First-principles data

* Ru on the Si sublattice at the (101) twin in C54 TiSi$_{2}$, coverage of 2.49 solute atoms per nm², with c the longest axis and a the shortest: LAK + Landauer transport (remark: the same calculation in r2SCAN missed its lab check on pure metals' clean boundaries; may not be converged) additional specific resistance due to the solute 0.703 fΩ m², specific resistance 1.67 fΩ m², R̄ 51.9 %, conductance per area from the Landauer formula 0.3112 ×10¹⁵ S/m²
* bare Ta(110), ordered monolayer of the alkyne C10H18 (R-C≡CH → RCC* + ½ H2, R = octyl): BEEF-vdW on rev-vdW-DF2 geometries (remark: not checked against measurements; a small difference, which magnifies errors) differential reaction energy per molecule from 3.72 to 4.35 molecules/nm² (negative = favorable) -4.3 eV, differential reaction energy per molecule from 4.35 to 5.21 molecules/nm² (negative = favorable) -2.9 eV